{"compound": "TiVRhGa", "space_group": "F-43m, cubic", "system": "(110) facet, 6.5 Å film", "method": "r2SCAN", "density of states within about 0.2 eV of the Fermi level [states/eV per atom]": 0.504, "spin polarisation near the Fermi level [%]": 41.25, "largest spin moment on one atom [μB]": 2.419}